Calculated properties

Ru2NiAgAl6 [Amm2], neutral Ru vacancy (next to 9 Al, 1 Ni and 4 Ru), 30-atom cell, from the pure elements by DFT (PBEsol) -> formation energy E_f 2.04 eV
Pd₂Pt₉Ti [P4/mmm], neutral Pd vacancy, 24-atom supercell, referenced to the pure elements by BEEF-vdW (remark: doubtful: it includes the strain energy of another functional's geometry) -> formation energy E_f 0.51 eV
Ge₁₃Si [R3], neutral Ge vacancy (site 2 of 5), Si-rich limit, 42-atom supercell by GAM (remark: doubtful: it includes the strain energy of another functional's geometry) -> formation energy E_f 1.96 eV
NiMg₁₁Sr [P-1], neutral Mg vacancy (next to 10 Mg), 26-atom supercell, referenced to the pure elements by vdW-DF2 -> formation energy E_f 0.47 eV
Ag₂Au₉Sr₃ [C2/m], neutral Sr vacancy (16-fold site), 28-atom supercell, referenced to the pure elements by MACE-MPA-0 (machine-learned potential) -> formation energy E_f 3.39 eV
Heusler ZrAu2In [Fm-3m], neutral O interstitial, 32-atom cell, from the pure elements by N12 (remark: doubtful: it includes the strain energy of another functional's geometry) -> formation energy E_f -0.83 eV
Ga₅N₂P₂Sb [Cm], neutral Ga-on-N antisite (1-fold site), 30-atom supercell, referenced to the pure elements by r2SCAN meta-GGA (remark: doubtful: a label or description may not fit the structure that was computed) -> formation energy E_f 0.29 eV
NbVC [C2/m], neutral V-on-Nb antisite, 36-atom cell, from the pure elements by DFT-LDA (remark: doubtful: it includes the strain energy of another functional's geometry) -> formation energy E_f 0.17 eV
Ba2CuGe3 [Fmmm], neutral Ge vacancy (site 1 of 2), 24-atom cell, from the pure elements by rev-vdW-DF2 -> formation energy E_f 1.75 eV
SnZnCa₂ [P4/mmm], neutral Sn vacancy, 32-atom supercell, referenced to the pure elements by r²SCAN+D3(BJ)-ATM -> formation energy E_f 1.83 eV
CsSrN9 [C2/c], neutral Sr vacancy, 44-atom cell, from the pure elements by DFT (PBEsol) -> formation energy E_f 8.52 eV
CuTi₁₀Sb₅ [C2], neutral O in an interstitial position, 32-atom supercell, referenced to the pure elements by r²SCAN+D3(BJ)-ATM -> formation energy E_f -4.32 eV
Pt₂Zr₂Sr [I4/mmm], neutral O in an interstitial position, 25-atom supercell, referenced to the pure elements by OFR2 (remark: doubtful: it includes the strain energy of another functional's geometry) -> formation energy E_f -3.44 eV
Ca3La2 [R-3m], neutral Ca vacancy (next to 9 Ca and 3 La), 35-atom cell, Ca-rich by DFT-LDA (remark: doubtful: it includes the strain energy of another functional's geometry) -> formation energy E_f 1.35 eV
GaCoLa₃S₇ [P6₃], neutral S vacancy (site 3 of 3), 24-atom supercell, referenced to the pure elements by HSE06 hybrid DFT -> formation energy E_f 2.99 eV
Cu₃AgSr₂As₄ [P-4m2], neutral Cu vacancy (4-fold site), 30-atom supercell, referenced to the pure elements by PET-OMat-S (machine-learned potential) -> formation energy E_f 0.33 eV
D03 AlFe₃, neutral O in an interstitial position, Al-rich limit, 32-atom supercell by r2SCAN meta-GGA -> formation energy E_f -1.45 eV
Zn₅Pt₆Zr [C2/m], neutral Zn vacancy (site 2 of 3), 36-atom supercell, referenced to the pure elements by DFT (PBEsol) (remark: doubtful) -> formation energy E_f 1.39 eV
MoZrPdSe₆ [Cm], neutral Se vacancy (site 5 of 6), 27-atom supercell, referenced to the pure elements by HSE06 hybrid DFT (remark: doubtful: it includes the strain energy of another functional's geometry) -> formation energy E_f 1.83 eV
PtIrGe [F-43m], neutral interstitial Pt, 24-atom supercell, referenced to the pure elements by r2SCAN meta-GGA -> formation energy E_f 2.41 eV
Sc5Si2Sb [Fmmm], neutral Sb vacancy, 32-atom cell, from the pure elements by DFT-LDA (remark: doubtful: it includes the strain energy of another functional's geometry) -> formation energy E_f 4.63 eV
Al₅P₂AsSb₂ [Imm2], neutral As-on-Sb antisite, 70-atom supercell, referenced to the pure elements by r2SCAN meta-GGA -> formation energy E_f -0.83 eV
Zn₂AgSr₃Ba₃ [P31m], neutral B in an interstitial position, 27-atom supercell, referenced to the pure elements by HSE06 hybrid DFT (remark: doubtful: it includes the strain energy of another functional's geometry) -> formation energy E_f 1.25 eV
SnCs₂Cl₆ [P-3m1], neutral interstitial Sn, 27-atom supercell, referenced to the pure elements by PET-OMat-S (machine-learned potential) -> formation energy E_f -0.42 eV